Calculated properties

- tantalum iridium silicide TaIrSi (No. 62), Sc at the Ta position, 1/8 substitution: TM (remark: doubtful: it includes the strain energy of another functional's geometry) substitution energy -0.7 eV
- V<sub>4</sub>CrMn<sub>3</sub> intermetallic (No. 123), Nb at the Cr position, 1/4 substitution: DFT-PBEsol substitution energy 1.0 eV
- SrY<sub>3</sub>Zn<sub>4</sub> intermetallic (No. 123), Ba at the Sr position, 1/4 substitution: DFT-PBEsol substitution energy 0.4 eV
- ilmenite-type VCuO<sub>3</sub> (No. 148), Sr at the vanadium position, 1/8 substitution: DFT-r2SCAN substitution energy 1.8 eV